Simulation summary

Task: estimate the r2SCANh result for trigonal CaMg7Zn4O12 in P3m1.
Answer: volume 9.7 Å³/atom

Task: estimate the r2SCAN result for the (0001) surface of hexagonal Y5Sb3 in P6_3/mcm.
Answer: work function 2.68 eV

Task: estimate the r2SCAN, Reuss's bound at 300 K result for ZrTaN in P4/nmm.
Answer: Reuss bulk modulus at 300 K by r2SCAN 217.0 GPa

Task: estimate the r2SCAN+rVV10 result for the (110) surface of tetragonal KNa2CuO2 in I4mm.
Answer: ionization energy 1.91 eV

Task: estimate the r2SCAN result for cubic Pd3Zn in Pm-3m.
Answer: volume 14.5 Å³/atom

Q: What does r2SCAN give for monoclinic Zr2Fe3Ni4 in C2/m?
A: The shear modulus is 60 GPa and the Young's modulus is 160 GPa.

Q: What does r2SCAN+rVV10 give for rhombohedral BiGaTe2 in R3m?
A: The shear modulus is 10 GPa and the Young's modulus is 27 GPa.

Q: What does HSE06 give for triclinic Ca3Al2TiSi3O13F2 in P-1?
A: The computed band gap is 4.89 eV.